RPBE on r2SCAN geometries gives one impact of a neutral 50 eV Ar atom on fluorine-terminated silicon (100) in the 2×1 reconstruction (one F at each end of every dimer) (incident along the normal, on a line that passes 1.31 Å from Si 2.5 Å below the top and 0.63 Å from Si 3.9 Å below the top, slab at 0 K) (remark: not checked against measurements; one trajectory, not a mean) a lasting energy change (of the relaxed slab holding the Ar and whatever left it, at rest, over the untouched slab and the free projectile) of 5.74 eV.